* Mn4Co5 [I4/mmm]: PBEsol magnetic moment per atom 1.9 Bohr magnetons per atom
* MnFeCo4Ga2 [R-3m], R-3m ordering, 100% unlike pairs: PBEsol V/N 11 Å3/atom
* tetragonal Mo2B [I4/mcm]: r²SCAN N(E) within ~0.2 eV of EF 0.646 states/eV per atom
* Pd4In3 [R-3]: BEEF-vdW V/N 18 Å3/atom
* LaPtSbO6 [P-31m]: r²SCAN V/N 14 Å3/atom
* In3Ga2P4As [I-4m2]: B1WC calculated band gap 1.4 eV
* As4SO7 [P-1]: r²SCAN+D3(BJ) me* 1.10 m_e
* Zr2ZnAl [Pmmm]: PBEsol transverse elastic wave velocity in the polycrystal 2.672 km/s, Debye temperature from elastic constants 338.4 K